## (101) surface of α-cristobalite SiO2 with a single-silanol density of 4.9 nm⁻², C atom (in C6H17N3Sn; bonded to 3 H and N; one of 5 alike) of the adsorbed product of the step O-Sn(NMe2)3* + H → O-Sn(NMe2)2(NMeCH2)* + H2 (earlier: Sn(NMe2)4 binds at O-H and loses NMe2 as HNMe2), adsorption density 0.61 nm⁻²
PBEsol ΔSCF on r²SCAN+rVV10 geometries results
remark: its lab check passed, but had no case like this; the product may have lower forms
carbon 1s ionisation energy referred to the adsorbate-free surface's vacuum level after calibration against a single measured line: 291.34 eV

## bare Mo(110), C atom (bonded to O and W, and to 3 Mo of the surface; C-O 1.26 Å, C-W 2.23 Å, C-surface Mo 2.08 to 2.60 Å) of intact adsorbed W(CO)6, coverage 0.89 per nm²
RPBE ΔSCF on r²SCAN+rVV10 geometries results
remark: its lab check passed, but had no case like this; partly dissociated, with a bond stretched by over 18%
C 1s core-electron binding energy (CEBE) from E_F on a scale anchored to one measured line: 284.91 eV